At the revTPSS level, Co2RhAl3 (P-3m1, trigonal) (remark: doubtful: it includes the strain energy of another functional's geometry) shows an energy of formation of -0.74 eV per atom.

At the DFT-PBEsol level, LiRuAl2 (Fm-3m) (remark: without LO-TO splitting) shows a top optical phonon of 456 cm⁻¹.

According to DFT-HSE06, BeZnS2 (P-4m2, tetragonal) (uniaxially strained by -3.6% along [001]) has a calculated band gap of 4.04 eV.

At the MACE-MPA-0 (machine-learned potential) level, zinc-blende CdS (F-43m) shows a longitudinal speed of sound in a polycrystal of 3.926 km/s, a transverse speed of sound in a polycrystal of 1.764 km/s and an elastic Debye temperature of 199.1 K. In experiments on CdS (P63mc), the longitudinal speed of sound is 4.5 km/s (300 K) and the Debye temperature is 210 K (300 K). In experiments on CdS (wurtzite, P63mc), the transverse speed of sound is 1.84 km/s.